First-principles data

Crystal; Space group; System; Theory; Remark; Result
wurtzite AlN; P63mc; O on N's site next to Zn on Al's site, charge +1, spin 1/2, about Cs symmetry, nucleus: N with 4 Al at 1.89 Å, 2.95 Å from the atom with the most spin, mean of 2 alike; DD-PBE0 on HSE06 geometries; -; "¹⁴N Fermi contact hyperfine constant 1.86 MHz; nitrogen-14 anisotropic hyperfine parameter (A∥ − a)/2 2.47 MHz; ¹⁴N nuclear quadrupole coupling constant 0.32 MHz; atomic spin population (Voronoi partitioning) 0.044 electrons"
wurtzite GaN; -; Fe-on-Ga substitution paired with a Mg-on-Ga substitution, charge -1, spin 5/2, about Cs symmetry, nucleus: N with 3 Ga at 1.94 Å and 1 Fe at 1.98 Å, 1.98 Å from the atom with the most spin, mean of 2 alike; HSE06; -; "¹⁴N Fermi contact hyperfine constant 4.89 MHz; nitrogen-14 anisotropic hyperfine parameter (A∥ − a)/2 1.00 MHz; ¹⁴N nuclear quadrupole coupling constant -0.88 MHz; asymmetry of the EFG tensor 0.03; atomic spin population (Voronoi partitioning) 0.155 electrons; l = 0 projected spin population in the atom's PAW sphere 0.009 electrons"
4H-SiC; P63mc; Ti on Si's site next to interstitial N, 4H polytype, charge 0, spin 1/2, on the quasi-cubic site of Si, about Cs symmetry, nucleus: N with 1 C at 1.34 Å, 1 Si at 1.67 Å and 1 Ti at 1.92 Å, part of the defect and with the most spin; HSE06; -; "¹⁴N Fermi contact hyperfine constant 21.1 MHz; nitrogen-14 anisotropic hyperfine parameter (A∥ − a)/2 27.2 MHz; atomic spin population (Voronoi partitioning) 0.499 electrons; l = 0 projected spin population in the atom's PAW sphere 0.014 electrons; p-projected spin magnetization within the atom's PAW sphere 0.354 electrons"
h-BN; P63/mmc, no. 194; C-on-B substitution paired with a B vacancy, at the measured lattice, charge 0, spin 1, about Cs symmetry, nucleus: N with 3 B at 1.44 to 1.46 Å, 2.39 Å from the atom with the most spin; DD-PBE0 on HSE06 geometries; not fully relaxed; "¹⁴N Fermi contact hyperfine constant 6.80 MHz; nitrogen-14 anisotropic hyperfine parameter (A∥ − a)/2 1.26 MHz; atomic spin population (Voronoi partitioning) 0.039 electrons"